Computed values

(-111)-oriented monoclinic HfO2 after surface hydroxylation (2.3 × 10¹⁴ terminal and 2.3 × 10¹⁴ bridging OH groups/cm²), C atom (bonded to 2 H and 2 F) of intact adsorbed CH2F2, surface concentration Γ = 0.76 nm⁻² by r2SCAN+rVV10 → bond length C-H 1.09 Å, shortest bond length C-F 1.35 Å, longest bond length C-F 1.40 Å, height above the adsorbate-free surface's top heavy atom 1.3 Å
α-Al2O3 (space group R-3c), silicon dopant on an aluminum site complexed with a silicon dopant on an aluminum site, charge -2, C3 symmetry, local vibrational mode: the highest of 2, 2-fold degenerate by DFT (r2SCAN) (remark: its lab check passed, but had no case like this) → isotope shift of the harmonic wavenumber (³⁰Si in place of ²⁸Si at the defect's Si) -11.5 cm-1
cubic InAs (space group F-43m), pure shear stress on the (110) plane in the [001] direction by HSE06 on r2SCAN geometries (remark: the same calculation in r2SCAN missed its lab check) → ideal shear strength (estimated at r2SCAN's peak strain) 9.52 GPa
In-Ga-O in the amorphous phase (In:Ga at. ratio 1:5), O atom (bonded to 1 In and 2 Ga; 4.00 Å from the defect) at an O vacancy holding one H (charge +1; as H on metal; the missing O was bonded to 3 Ga; nearest metals Ga at 2.0 Å, Ga at 2.1 Å, Ga at 2.2 Å, In at 3.5 Å and In at 3.7 Å) by DFT (r2SCAN) (remark: such values missed their lab check; a learned potential made the glass) → quadrupole coupling C_Q of ¹⁷O 4.88 MHz, field-gradient asymmetry η 0.17
wurtzite AlN (space group P63mc), Zr on Al's site next to interstitial N, charge +1, spin 1/2, about C1 symmetry by hybrid DFT (HSE06) → net spin on all the Al atoms 0.06 electrons, net spin on all the N atoms 0.95 electrons, net spin on all the Zr atoms -0.01 electrons
β-Ga2O3, magnesium dopant on a gallium site complexed with a nitrogen dopant on an oxygen site, charge +3, at a 6-fold site of Ga and a 3-fold site of O, C1 symmetry, local vibrational mode: the 2nd highest of 2, an asymmetric O-N-O stretch by PBEsol at r2SCAN's lattice (remark: its lab check passed, but had no case like this) → harmonic wavenumber 981 cm-1
a-InGaZnO (In:Ga:Zn = 2:1:3), Zn atom (bonded to 4 O and 1 H; to 4 O without the defect; 1.73 Å from the defect) at interstitial H (charge -1; as H on metal; nearest metals Zn at 1.6 Å, Zn at 1.7 Å, Ga at 2.5 Å, Zn at 2.5 Å and Ga at 3.0 Å) by LAK on r2SCAN geometries (remark: such values missed their lab check; a learned potential made the glass; usually not the lowest form at this charge) → quadrupole coupling C_Q of ⁶⁷Zn -19.9 MHz
dissociation of adsorbed Si3H8 into adsorbed SiH3SiH2SiH2 and H on Cl-covered, Si-terminated tetragonal WSi2(112) (8.0 Cl nm⁻²), A = 1.24 nm² by harmonic transition-state theory on optB88-vdW//rev-vdW-DF2 (remark: the same calculation in rev-vdW-DF2 missed its lab check on clean surfaces' barriers; the layer has a lower arrangement that the search missed; the surface itself rearranges; counts from the reactant's rearranged layer; the top may be too high, as its layer is in a higher form than the reactant's; may include a further rebuilding of the surface; any barrier to entering the layer is left out) → log10 of the reaction probability per collision from the gas (300 °C, if the layer doesn't block it) -8.8
MoF5* → MoF4* + F* step on Si-terminated t-MoSi2(112) at a CH3 precoverage of 6.5 nm⁻², A = 1.24 nm² by harmonic transition-state theory on optB88-vdW//rev-vdW-DF2 (remark: the same calculation in rev-vdW-DF2 missed its lab check on clean surfaces' barriers; the layer has a lower arrangement that the search missed; the saddle has no imaginary mode on a rigid slab; the surface itself rearranges; the layer rearranges into a higher form than its reference, and a lower one may exist; may include a further rebuilding of the surface; may be too fast, as any rise to the separated fragments isn't counted) → log10 of the reaction probability per collision from the gas (300 °C, if the layer doesn't block it) -0.3
amorphous HfO2 on amorphous InGaZnO4, O atom (bonded to 1 Ga at 1.80 Å, 1 Hf at 1.98 Å and 1 In at 2.23 Å; 2.2 Å from the defect's centre; 0.8 Å into the amorphous InGaZnO4 from the interface) at an O vacancy (charge +2; 0.9 Å into the amorphous InGaZnO4 from the interface) in a stack by HSE06 ΔSCF (remark: atoms' shifts narrowly missed their lab check; one small model of the interface; includes a wider rearrangement of the stack) → core-level O 1s binding-energy shift (relative to the same atom without the defect) 0.35 eV
zincite (ZnO), iron interstitial defect, defect charge +2, spin moment 4 μB, concentration 1·10²⁰ cm⁻³, neglecting scattering by free electrons and holes by HSE06 (partly with r2SCAN force constants) + T-matrix and Boltzmann transport (remark: the same calculation in r2SCAN missed its lab check on dopants that give free carriers; the defect's scattering is probably a little low; leaves out scattering by the defect's spin or reorientation) → mean phonon-defect scattering rate from the force-constant change alone (1.5 THz) 17 ns⁻¹, mean phonon-defect scattering rate from the force-constant change alone (2 THz) 71 ns⁻¹, mean phonon-defect scattering rate from the force-constant change alone (3 THz) 100 ns⁻¹, mean phonon-defect scattering rate from the force-constant change alone (4 THz) 100 ns⁻¹
O/Mo(110) (2×1), 0.5 ML in threefold hollow sites, band of the bend of OH bonded to three Mo (the higher in wavenumber of 2 such; one mode per cell) at the reacting site after the step H2O → OH* + H* (H2O dissociates at a bond to H), simulation cell of 1.1 nm² by rev-vdW-DF2 (remark: not checked against measurements; the product may have lower forms) → infrared intensity (per cell, field normal to the surface) 0.6 km/mol